Simulation summary

Within r²SCAN+rVV10 on r²SCAN geometries, cleavage fracture on (310) planes in Ir (Fm-3m, No. 225) (split where the atomic layer spacing is 0.61 Å) (remark: not checked against measurements) is found to have a relaxed work of separation (both faces together, in the 1×1 cell) of 7.57 J/m², a rigid work of separation (both faces together, unrelaxed) of 8.04 J/m² and a peak traction (in rigid separation, estimated at r2SCAN's peak opening) of 46.0 GPa.
Within r²SCAN+rVV10, zinc blende AlN with Mg on 25% of the cation sites and Hf on 25% of the cation sites (stress-free, one quasi-random Al24Mg12Hf12N48 cell) is found to have a volume per cation site of 24.14 Å³.
A Ga atom (bonded to 4 O; to 5 O without the defect; 3.87 Å from the defect) at an O vacancy holding one H (charge -1; as H on metal; the missing O was bonded to 2 Ga and 1 Zn; nearest metals Ga at 1.6 Å, Ga at 1.7 Å, Zn at 2.1 Å, Zn at 2.6 Å and Zn at 3.5 Å) in amorphous Ga-Zn oxide (Ga:Zn = 1:2) was studied in HSE06 on r²SCAN geometries (remark: such values missed their lab check; a learned potential made the glass; metals trap two of the electrons, and in HSE06 such forms are almost never as stable as charge +1), where its quadrupole coupling C_Q of ⁷¹Ga equals 28.4 MHz.
Within DFT-LDA, rutile-structured TiO2 with Al-for-Ti and F-for-O substitutions (1 and 1, respectively, per 8-f.u. supercell) (most energetically favorable configuration examined, (110) film with -2% biaxial misfit strain, symmetry Cm, ideal rutile parent-cell axes a ≤ b) (remark: not checked against measurements; the cell is polar, so this may be a frozen ferroelectric's response; undoped rutile TiO2 comes out much too soft; includes local shifts around the defects) is found to have an ionic polarization from formal charges of 11.5 μC/cm².
gaseous ReO2(NMe2) (name: (dimethylamido)dioxorhenium) was studied in ωB97M-V//ωB97X-D3(BJ), where its ground-state spin multiplicity equals 1.
A C atom (in C2H6Al; bonded to 3 H and Al) of reacted AlMe3 (split into C2H6Al (on Ge and Si) and CH3 (on Si)) on bare Si0.5Ge0.5(100), with buckled dimers (p(2×2)) (coverage 0.82 per nm²) was studied in r²SCAN on r²SCAN+rVV10 geometries (remark: one random arrangement of the alloy; other products may be lower), where its Bader charge of C (ground state) equals -0.81 e, its Bader charge of C (with the core hole, counting its charge) equals -1.44 e and its adsorbate's gain of Bader electrons with the core hole (which overstates the charge transfer) equals 0.35.
A Zn atom (bonded to 4 O; 3.58 Å from the defect) at interstitial H (charge -1; as H on metal; nearest metals Zn at 1.7 Å, In at 1.8 Å, In at 2.7 Å, Zn at 3.3 Å and In at 3.4 Å) in amorphous In-Ga-Zn-O (In:Ga:Zn = 1:3:6) was studied in HSE06 on r²SCAN geometries (remark: such values missed their lab check; a learned potential made the glass; usually not the lowest form at this charge), where its quadrupole coupling C_Q of ⁶⁷Zn equals -27.2 MHz.
a two-atom system of uncharged Zn and Bi in free space (lowest electronic state found, relative to the separated-atom limit) was studied in scalar-relativistic Hartree-Fock (remark: not checked against measurements; lacks spin-orbit coupling, which matters here), where its interaction energy (1.8 Å apart) equals 8.153 eV, its interaction energy (2 Å apart) equals 4.140 eV, its interaction energy (2.2 Å apart) equals 1.994 eV, its interaction energy (2.4 Å apart) equals 0.925 eV, its interaction energy (2.6 Å apart) equals 0.450 eV and its interaction energy (2.8 Å apart) equals 0.257 eV.
the dissociation of SiClI* into SiI* and Cl* on Si-terminated hexagonal MoSi2(10-11) was studied in RPBE//rev-vdW-DF2 (remark: not checked against measurements; the surface itself rearranges), where its reaction energy (each species adsorbed separately) equals -0.43 eV.
Within HISS, Al substituting for Ga together with added F near the amorphous SiO2/amorphous InGaZnO4 interface (structural model 2) (in the amorphous InGaZnO4, 2.3 Å away from interface 1) (remark: one site in one model; shallow levels aren't counted; the passivant doesn't stay bonded at the defect; includes a wider rearrangement of the stack; its depth differs with its charge) is found to have a stable charge with the Fermi level at the VBM of amorphous InGaZnO4 of 2 e and a stable charge with the Fermi level at the CBM of amorphous InGaZnO4 of -1 e.
the reaction MoClBr3⁺(g) → MoClBr2⁺(g) + Br(g) was studied in ωB97M-V//ωB97X-D3(BJ) (remark: not checked against measurements), where its dissociation energy at 0 K equals 2.85 eV.
Within r2SCAN meta-GGA, a Ga atom (neighbours O at 1.83, 1.85, 1.85 and 1.94 Å; nearest metal Zn at 2.86 Å; 4.21 Å from the defect) at an O vacancy holding two H (charge +1; as H2; the missing O was bonded to 2 In and 1 Ga; nearest metals In at 2.1 Å, Ga at 2.3 Å, In at 3.0 Å, Ga at 3.7 Å and Ga at 3.8 Å) in amorphous InGaZnO4 (remark: not checked against measurements; a learned potential made the glass; it may ionize in a larger cell; this method's Ga and In couplings were 30 to 70% too small in two measured radicals; the isotropic part lacks core polarization; this form is never the stable one in HSE06) is found to have an isotropic ⁶⁹Ga hyperfine coupling of 131 MHz, a principal ⁶⁹Ga hyperfine value (smallest in size) of 129 MHz, a principal ⁶⁹Ga hyperfine value (middle in size) of 129 MHz and a principal ⁶⁹Ga hyperfine value (largest in size) of 134 MHz.